DFT results

Crystal; Space group; System; Method; Remark; Adsorption energy of NH3 on a metal or metalloid ion [eV]
Al4SnO8; P-1; (10-1) surface, on: cation; DFT (r2SCAN); with the NH3 split; -1.31